{"compound": "O vacancy occupied by a single H atom in amorphous Ga-Sn-Zn-O (Ga:Sn:Zn = 1:2:4)", "system": "mean over sites", "method": "hybrid DFT (HSE06)", "remark": "a learned potential made the glass; not checked against measurements; leaves out levels buried in the valence band, so may be too shallow; some of its traps are shallow in r2SCAN, and may ionise in a larger cell", "filled KS defect level referenced to the conduction-band minimum, charge -1 [eV]": -1.14}
{"compound": "isolated slab with 8 metal-atom layers built from bulk ferroelectric Pca21 Hf0.5Zr0.5O2 in the (011) orientation", "system": "polar axis c, Hf and Zr in alternate planes, 1×2 cell, with 1 × (OH⁻ added on the positive face and H⁺ added on the negative face) per 75 Å² cell", "method": "one-shot HSE06 on r²SCAN+rVV10 orbitals and geometries", "remark": "not checked against measurements; sensitive to the arrangement of H; the k-mesh can miss a band edge", "electron affinity from the bulk CBM at the negative polar surface [eV]": 1.64}